Simulation summary

Formula, Space group, Functional, Europium phonon band centre [1/cm], Chlorine phonon band centre [1/cm], Fluorine phonon band centre [1/cm]
hexagonal Eu7Cl2F12, P-6, r2SCAN, 107, 158, 247